Computed values

SCAN+rVV10 predicts that MgBe2Hg9S6Te6 (space group Cm, #8) (remark: doubtful: it includes the strain energy of another functional's geometry) has a mixing energy relative to BeHg3S2Te2 and MgHg3S2Te2 in the R3m structure of -6.040 meV/atom.